Computed values

compound  space group  theory  Tc within anisotropic Migdal-Eliashberg theory at the r2SCAN level [K]
LuYHg2  Fm-3m  anisotropic Eliashberg theory in r2SCAN  0.5
CeIrPt4Si  P4/mmm  anisotropic Eliashberg theory in r2SCAN  0.0